Simulation summary

C14H12F4I2N2 [P21/c] | rVV10 (remark: doubtful: two programs disagree under rVV10) | hole effective mass m$_{h}$* harmonically averaged over directions: 3.173 m0